* Ag2Ga2La (space group I4/mmm): PET-MAD-S 1.6 (machine-learned potential) (remark: without LO-TO splitting) highest optical phonon frequency at Γ 210 cm⁻¹
* AlGaIn3N5 (space group R3m): DFT (r2SCAN) (remark: without LO-TO splitting) highest optical phonon frequency at Γ 782 cm⁻¹
* barium digermanide (space group P-3m1): SevenNet-0 (machine-learned potential) (remark: without LO-TO splitting) highest optical phonon frequency at Γ 152 cm⁻¹
* AgCsTe (space group P63/mmc): DFT (r2SCAN) (remark: without LO-TO splitting) highest optical phonon frequency at Γ 126 cm⁻¹
* GePb2SSe2 (space group Imm2): DFT (r2SCAN) (remark: without LO-TO splitting) highest optical phonon frequency at Γ 195 cm⁻¹
* Au2Nb (space group P6/mmm): hybrid DFT (HSE06) (remark: without LO-TO splitting) highest optical phonon frequency at Γ 170 cm⁻¹
* YCuS2 (space group P3m1): hybrid DFT (HSE06) (remark: without LO-TO splitting) highest optical phonon frequency at Γ 334 cm⁻¹
* ZrTi2SSe5 (space group P3m1): HSE06+D3(BJ) (remark: without LO-TO splitting) highest optical phonon frequency at Γ 364 cm⁻¹
* BiCl6InNa2 (space group R3): SevenNet-l3i5 (machine-learned potential) (remark: without LO-TO splitting) highest optical phonon frequency at Γ 229 cm⁻¹
* ZrRu2Sn (space group Fm-3m): PET-OMAD-S (machine-learned potential) (remark: without LO-TO splitting) highest optical phonon frequency at Γ 217 cm⁻¹
* Al2As3BiGa2 (space group R3m): PET-OMAD-S (machine-learned potential) (remark: without LO-TO splitting) highest optical phonon frequency at Γ 346 cm⁻¹
* ZnIn2O4 (space group R3m): SevenNet-l3i5+D3(BJ) (machine-learned potential) (remark: without LO-TO splitting) highest optical phonon frequency at Γ 605 cm⁻¹
* Ge2Si2Sn (space group Cm): DFT-PBEsol (remark: without LO-TO splitting) highest optical phonon frequency at Γ 395 cm⁻¹
* CaInMg (space group P4/nmm), under an applied pressure of 2 GPa: DFT-PBEsol (remark: without LO-TO splitting) highest optical phonon frequency at Γ 255 cm⁻¹
* Al3PtRhRu (space group Amm2), +1.5% biaxial strain parallel to (001): DFT-PBEsol (remark: without LO-TO splitting) highest optical phonon frequency at Γ 350 cm⁻¹
* AgGaGeSe4 (space group I-4), +2.4% uniaxial deformation along [100]: DFT-PBEsol (remark: without LO-TO splitting) highest optical phonon frequency at Γ 271 cm⁻¹
* YRe2Ga2C (space group P4/mmm), on the lattice of YMn2Ga2C: DFT-PBEsol (remark: without LO-TO splitting) highest optical phonon frequency at Γ 891 cm⁻¹
* cubic tungstia, +3.6% biaxial strain parallel to (111): hybrid DFT (HSE06) (remark: without LO-TO splitting) highest optical phonon frequency at Γ 568 cm⁻¹
* Ca6O8Sn (space group Fm-3m): rigid-ion Morse (force field) (remark: without LO-TO splitting) highest optical phonon frequency at Γ 668 cm⁻¹
* In3Ga2P4Sb (space group R3m), -0.8% biaxial strain in the (0001) plane: DFT-PBEsol (remark: without LO-TO splitting) highest optical phonon frequency at Γ 353 cm⁻¹
* MgPbSe6Sn4 (space group P2/m), [001], [010] shear strain component = +1.2%: DFT (r2SCAN) (remark: without LO-TO splitting) highest optical phonon frequency at Γ 197 cm⁻¹
* NbOCl2Br (space group C2/m), at 8 GPa: rVV10 (remark: without LO-TO splitting) highest optical phonon frequency at Γ 451 cm⁻¹
* Ta7Pt (space group I4/mmm): DFT (r2SCAN) (remark: without LO-TO splitting) highest optical phonon frequency at Γ 190 cm⁻¹
* Ba3BeN2Se (space group P4/mmm): DFT-PBEsol (remark: without LO-TO splitting) highest optical phonon frequency at Γ 1115 cm⁻¹